intermetallic PdAl$_{2}$ [#189] was studied in r²SCAN, where its volume equals 15.0 Å³/atom.
SrLiBi [P-6m2] was studied in HSE, where its volume equals 30.3 Å³/atom.
Within GGA-PBEsol, ordered Al$_{0.25}$In$_{0.75}$O [#38] is found to have a volume of 16.7 Å³/atom.
K2Li4BiAs [Pmm2] was studied in r²SCAN, where its volume equals 26.2 Å³/atom.
Within MS0, In$_{3}$NAs$_{2}$ [#156] (-2% biaxial strain in the (10-10) plane) is found to have a volume of 23.5 Å³/atom.
SnClBr$_{3}$ [#9] was studied in rVV10, where its volume equals 30.6 Å³/atom.
intermetallic Mg$_{2}$YPd$_{3}$ [#123] was studied in r²SCAN+SOC, where its volume equals 17.7 Å³/atom.
Ba4PI4Br [C2/m] (-1.6% biaxial strain in the (100) plane) was studied in GGA-PBEsol, where its volume equals 42.8 Å³/atom.
Within optB88-vdW, Sr$_{2}$SnPbSi (strontium tin lead silicide) [#6] (+1.2% biaxial strain in the (010) plane) is found to have a volume of 32.8 Å³/atom.
Na2SiSrTe4 [I-42m, No. 121] was studied in r²SCAN, where its volume equals 34.1 Å³/atom.
ordered CdSe$_{0.6}$Te$_{0.4}$ [#160] (+0.75% uniaxial strain along [0001]) was studied in N12, where its volume equals 31.0 Å³/atom.
Within PET-OMat-S (machine-learned potential), intermetallic CrCo$_{3}$Ni [#8] is found to have a volume of 10.8 Å³/atom.